Compound & Symmetry & Method & Result \\
\hline
Sc2(SeO3)3·3H2O & R3c & r²SCAN & principal component of the electric field gradient at the selenium site -34.8 ×10²¹ V/m²; Se-site field-gradient asymmetry parameter 0.03 \\
vanadium chromium boride VCrB$_{3}$ & Cmcm & r²SCAN & principal component of the electric field gradient at the vanadium site 1.58 ×10²¹ V/m²; V-site field-gradient asymmetry parameter 0.21; V quadrupolar coupling magnitude 1.98 MHz; maximum vanadium nuclear quadrupole resonance (NQR) frequency 0.423 MHz; principal component of the electric field gradient at the chromium site -1.87 ×10²¹ V/m²; Cr-site field-gradient asymmetry parameter 0.60 \\
Ba-Ca-Au-Sn compound Ba$_{2}$CaAu$_{4}$Sn$_{3}$ & P$\bar{4}$m2 & r²SCAN & principal component of the electric field gradient at the barium site 4.22 ×10²¹ V/m²; Ba-site field-gradient asymmetry parameter 0.56; Ba quadrupolar coupling magnitude 24.1 MHz; maximum barium nuclear quadrupole resonance (NQR) frequency 12.6 MHz; principal component of the electric field gradient at the calcium site 3.66 ×10²¹ V/m²; Ca-site field-gradient asymmetry parameter 0.00 \\
Hf-Cu-Ga compound Hf$_{3}$Cu$_{4}$Ga$_{2}$ & C2/m & r²SCAN & principal component of the electric field gradient at the gallium site 6.62 ×10²¹ V/m²; Ga-site field-gradient asymmetry parameter 0.07; Ga quadrupolar coupling magnitude 27.4 MHz; maximum gallium nuclear quadrupole resonance (NQR) frequency 13.7 MHz \\
C13H10FNO4S & Pc & r2SCAN+rVV10 & principal component of the electric field gradient at the nitrogen site -2.29 ×10²¹ V/m²; N-site field-gradient asymmetry parameter 0.06; N quadrupolar coupling magnitude 1.13 MHz; maximum nitrogen nuclear quadrupole resonance (NQR) frequency 0.867 MHz; principal component of the electric field gradient at the sulfur site -1.44 ×10²¹ V/m²; S-site field-gradient asymmetry parameter 0.54 \\
Ti-Ta-Pd-Au compound TiTaPdAu & P4mm & r²SCAN & principal component of the electric field gradient at the titanium site 1.44 ×10²¹ V/m²; Ti-site field-gradient asymmetry parameter 0.00; Ti quadrupolar coupling magnitude 8.62 MHz; maximum titanium nuclear quadrupole resonance (NQR) frequency 1.85 MHz; principal component of the electric field gradient at the tantalum site 11.4 ×10²¹ V/m²; Ta-site field-gradient asymmetry parameter 0.00 \\
Mn6Fe2Co & P21/m & r²SCAN & principal component of the electric field gradient at the cobalt site -0.82 ×10²¹ V/m²; Co-site field-gradient asymmetry parameter 0.25; Co quadrupolar coupling magnitude 8.28 MHz; maximum cobalt nuclear quadrupole resonance (NQR) frequency 1.76 MHz \\
potassium uranium gold antimonide KUAu$_{2}$Sb$_{2}$ & P$\bar{3}$m1 & r2SCAN+rVV10 & principal component of the electric field gradient at the potassium site -0.25 ×10²¹ V/m²; K-site field-gradient asymmetry parameter 0.07; K quadrupolar coupling magnitude 0.366 MHz; maximum potassium nuclear quadrupole resonance (NQR) frequency 0.183 MHz; principal component of the electric field gradient at the antimony site -21.8 ×10²¹ V/m²; Sb-site field-gradient asymmetry parameter 0.00 \\
YGaSn & P3m1 & r²SCAN & principal component of the electric field gradient at the yttrium site 2.76 ×10²¹ V/m²; Y-site field-gradient asymmetry parameter 0.00; principal component of the electric field gradient at the gallium site 1.66 ×10²¹ V/m²; Ga-site field-gradient asymmetry parameter 0.00; Ga quadrupolar coupling magnitude 6.87 MHz; maximum gallium nuclear quadrupole resonance (NQR) frequency 3.44 MHz \\
strontium lanthanum telluride Sr$_{4}$LaTe$_{5}$ & I4/mmm & r2SCAN+rVV10 & principal component of the electric field gradient at the lanthanum site -1.48 ×10²¹ V/m²; La-site field-gradient asymmetry parameter 0.00; La quadrupolar coupling magnitude 7.35 MHz; maximum lanthanum nuclear quadrupole resonance (NQR) frequency 1.57 MHz \\
CsTlMoBr6 & P-31c & r2SCAN+U+rVV10 & principal component of the electric field gradient at the molybdenum site -0.18 ×10²¹ V/m²; Mo-site field-gradient asymmetry parameter 0.00; Mo quadrupolar coupling magnitude 0.096 MHz; maximum molybdenum nuclear quadrupole resonance (NQR) frequency 0.029 MHz; principal component of the electric field gradient at the bromine site -22.7 ×10²¹ V/m²; Br-site field-gradient asymmetry parameter 0.67 \\
Zr-Fe compound Zr$_{2}$Fe & Pnma & r²SCAN & principal component of the electric field gradient at the iron site 0.84 ×10²¹ V/m²; Fe-site field-gradient asymmetry parameter 0.13 \\
C$_{32}$H$_{24}$N$_{2}$O$_{2}$ & P$\bar{1}$ & r2SCAN+rVV10 & principal component of the electric field gradient at the oxygen site -14.4 ×10²¹ V/m²; O-site field-gradient asymmetry parameter 0.24; O quadrupolar coupling magnitude 8.91 MHz; maximum oxygen nuclear quadrupole resonance (NQR) frequency 2.64 MHz; principal component of the electric field gradient at the nitrogen site -7.53 ×10²¹ V/m²; N-site field-gradient asymmetry parameter 0.14 \\
Y-Rh-Ir-In compound Y$_{2}$RhIrIn$_{4}$ & Amm2 & r²SCAN & principal component of the electric field gradient at the rhodium site 4.11 ×10²¹ V/m²; Rh-site field-gradient asymmetry parameter 0.61 \\
sodium zirconium osmium oxide Na$_{2}$ZrOsO$_{6}$ & Fm$\bar{3}$m & r²SCAN & principal component of the electric field gradient at the sodium site 0.00 ×10²¹ V/m²; principal component of the electric field gradient at the zirconium site 0.04 ×10²¹ V/m²; Zr-site field-gradient asymmetry parameter 0.00; Zr quadrupolar coupling magnitude 0.187 MHz; maximum zirconium nuclear quadrupole resonance (NQR) frequency 0.056 MHz; principal component of the electric field gradient at the oxygen site 4.13 ×10²¹ V/m² \\
dysprosium iron telluride Dy$_{6}$FeTe$_{2}$ & P$\bar{6}$2m & r2SCAN+rVV10 & principal component of the electric field gradient at the iron site -0.61 ×10²¹ V/m²; Fe-site field-gradient asymmetry parameter 0.00; principal component of the electric field gradient at the tellurium site -7.12 ×10²¹ V/m²; Te-site field-gradient asymmetry parameter 0.00 \\